With PBE, we obtain for the (001) surface of MnS2 (space group Pa-3) (5.4 Å film) (remark: doubtful: it includes the strain energy of another functional's geometry) a surface energy σ of 0.53 J/m^2.
With PBE, we obtain for the (010) surface of Fe3Co (space group Cmmm) (4.0 Å film) a work function of 4.77 eV.
Calculations on SnSi2Ge3 (space group I-4m2) with PBEsol yield a cell volume per atom of 23.6 Å³ per atom.
Calculations on a 2D form of tetradymite-type Sb$_2$SeTe$_2$ (number of layers: 1) with PBE+D3(BJ) yield a cleavage energy E$_{cl}$ of 0.45 J/m^2.